First-principles data

Pb2Sn4Se3Te3 (space group P2/m), Bi at the Pb position (BiPb) (next to 2 Se and 4 Te), sublattice concentration 1/4
functional: PBEsol
ΔE_sub: 0.8 eV

KSrCO3F (space group P-6m2), (11-20)-oriented surface, film 7.8 angstroms in thickness
functional: r2SCAN
electron affinity χ: 1.5 eV